* monoclinic HfO2 (P21/c), Sn on Hf's site next to interstitial Cu, in its lowest form at each charge: r2SCAN (remark: not checked against measurements) transition level above valence band (+1/-1) 3.40 eV, pressure coefficient of the transition level's height above the valence band (+1/-1) 39 meV/GPa, pressure coefficient of the transition level's depth below the conduction band (+1/-1) -34 meV/GPa
* alpha-Al2O3 (R-3c), interstitial W, net spin 1 μB at charge +5 and 0 μB at charge +4: r2SCAN (remark: one charge is never the lowest (negative U); the same atoms are lower as another defect; it has rearranged away from the named sites; an unsure charge correction; this method missed its lab check) transition level above valence band (+5/+4) 1.93 eV, transition level below conduction band (+5/+4) 5.22 eV
* β-SiC, Fe substitutional on Si (Fe_Si), total magnetization (μB): 3 for q = +1, 4 for q = 0: DD-r2SCAN transition level above valence band (+1/0) 0.69 eV, transition level below conduction band (+1/0) 1.91 eV
* Si-I, Pt-O pair (Pt_Si–Oᵢ), ground-state configuration in each charge state: r2SCAN transition level above valence band (0/-1) 0.73 eV, pressure coefficient of the transition level's height above the valence band (0/-1) 2 meV/GPa, pressure coefficient of the transition level's depth below the conduction band (0/-1) -20 meV/GPa